{"compound": "tetragonal perovskite PbTiO3", "system": "under uniaxial strain of +1.6% in the [110] direction, other dimensions fixed", "method": "DFT (PBEsol)", "harmonic average of the effective mass of holes over crystal directions [m_0]": 0.489, "E_strain [meV/atom]": 2.412, "uniaxial stress (+ tensile, − compressive) [GPa]": 4.213}
{"compound": "HfTiS2Se2", "space_group": "#5", "method": "GLLB-SC", "harmonic average of the effective mass of holes over crystal directions [m_0]": 1.085}